formula	case	method	remark	total electron-impact ionization cross section at 70 eV [Å²]	total electron-impact ionization cross section at 100 eV [Å²]	total electron-impact ionization cross section at 200 eV [Å²]	total electron-impact ionization cross section at 500 eV [Å²]	total electron-impact ionization cross section at 1000 eV [Å²]
gaseous Si(NMe2)3(OEt)	name: tris(dimethylamino)(ethoxy)silane	binary-encounter-Bethe (BEB) theory on G0W0 levels//ωB97X-D3(BJ)	not checked against measurements	36.8	35.9	28.4	16.7	10.1
gaseous MoO2H(iPr-amd)	name: (N,N'-diisopropylacetamidinato)hydridodioxomolybdenum	binary-encounter-Bethe (BEB) theory on Hartree-Fock orbitals with an ωB97M-V threshold	not checked against measurements	29.0	29.0	23.8	14.3	8.77
gaseous BiCl2	name: bismuth dichloride	binary-encounter-Bethe (BEB) theory on G0W0 levels//ωB97X-D3(BJ)	not checked against measurements	12.0	11.1	8.24	4.58	2.71
gaseous Cu(OEt)	name: ethoxocopper	binary-encounter-Bethe (BEB) theory on G0W0 levels//ωB97X-D3(BJ)	not checked against measurements	11.9	12.1	10.5	6.89	4.41
gaseous YCp2H	name: bis(cyclopentadienyl)hydridoyttrium	binary-encounter-Bethe (BEB) theory on Hartree-Fock orbitals with an ωB97M-V threshold	not checked against measurements	26.2	25.3	19.9	11.6	6.99
gaseous SnH3(hmds)	name: (bis(trimethylsilyl)amido)trihydridotin	binary-encounter-Bethe (BEB) theory on Hartree-Fock orbitals with an ωB97M-V threshold	not checked against measurements	30.0	28.8	22.3	12.8	7.69
gaseous TeCl(NHMe)	name: chloro(methylamido)tellurium	binary-encounter-Bethe (BEB) theory on G0W0 levels//ωB97X-D3(BJ)	not checked against measurements	14.5	13.7	10.4	5.90	3.53